Calculated properties

## intermetallic PdAuAl4 (R-3m, No. 166)
r2SCAN results
density of states N(E) averaged over approximately EF ± 0.2 eV: 0.330 states/eV per atom

## intermetallic Fe2PtNi (Pmmm, No. 47), +1.6% (010) biaxial strain
PBEsol results
maximum first-shell Pt–neighbour separation r_max: 2.651 Å
perpendicular strain ε⊥ along the (010) normal: -1.771 %